We ran HSE06+D3(BJ) on a Se vacancy with added F near the interface of amorphous HfO2 on monolayer WSe2 (1.6 Å from interface 1 in monolayer WSe2) (remark: one site in one model; its depth differs with its charge; this method missed its lab check) and found that its isotropic W-183 hyperfine coupling of the atom with the most spin (charge state -2) is -19.8 MHz.